Crystal & Space group & Theory & Result \\
\hline
V3Si2O5(OH)4 & P31m & r²SCAN+U+rVV10 & shortest H–O distance 0.96 angstrom; shortest Si–O distance 1.60 angstrom; shortest V–O distance 2.09 angstrom \\
TiAu2 & I4/mmm & DFT (r2SCAN) & maximum local spin magnetic moment μ_spin within a sphere 0.65 μB \\